Compound, Space group, Case, Method, Remark, Result
Al₂CuZr, P4/mmm, -, HSE06, -, average DOS within approximately ±0.2 eV of the Fermi level 0.292 states/eV per atom; mean Fermi velocity ⟨vF⟩ 6.964 10⁵ m/s
Sr2OsH6, Fm-3m, -, r2SCAN, -, mass density 5.585 g cm⁻³; average nearest-neighbour interatomic distance 1.941 angstrom; length of lattice vector a 7.617 angstrom; mean bond length at the Sr site for 12-fold coordination 2.699 angstrom
ordered Ga₀.₅Al₀.₅BN₂, R3m, -, AM05, -, electron effective mass 0.41 m₀
PdTaGe, P6̄m2, -, HSE06, doubtful: it includes the strain energy of another functional's geometry, heat of formation -0.41 eV/atom
ordered Ta₀.₇₅Nb₀.₂₅CoGe, P4̄3m, -0.5% uniaxial strain along [110], HSE12, -, computed energy gap 1.95 eV
La₂Y₂ON₃, Pm, -, SevenNet-l3i5 (machine-learned potential), -, heat of formation -1.92 eV/atom
NbTa4Mo, P3m1, -, rMS-RPBEl, -, average DOS within approximately ±0.2 eV of the Fermi level 1.113 states/eV per atom
SnCoMnTi, F4̄3m, "+3% biaxial strain in the (001) plane, other dimensions held", PET-OMat-S (machine-learned potential), -, frequency of the lowest Γ-point optical mode (negative values denote imaginary frequencies) 187.2 1/cm
PtCu2, Fm-3m, -, HSE12s, -, frequency of the lowest Γ-point optical mode (negative values denote imaginary frequencies) 165.8 1/cm
ordered ZrSiTe₀.₅Se₀.₅, P4mm, -, mBEEF, doubtful: it relaxed to a cell whose proportions differ from the given one's by over 8%, average DOS within approximately ±0.2 eV of the Fermi level 0.240 states/eV per atom
BiCdCaNa, F4̄3m, -, PET-OMAD-S (machine-learned potential), -, heat of formation -0.46 eV/atom
ordered Ta₀.₂₅Nb₀.₇₅Mo, Pmmm, +1.6% uniaxial strain along [010], HISS, -, cell volume per atom 16.4 Å³ per atom